rev-vdW-DF2 run on Ru 5-mer on Si(111) with a complete CH₃ termination of one CH₃ on every top Si atom, most stable structure located, not reacted with the substrate (remark: the same calculation in r2SCAN+rVV10 missed its lab check; may include a change of the surface itself; an atom lies within the surface; includes the cost of raising sunken adatoms to the surface) finished: E_b = [n E_adatom/slab − E_cluster/slab − (n − 1) E_slab]/n = -1.31 eV, adatom detachment energy (one atom, final state an isolated adatom) = 0.12 eV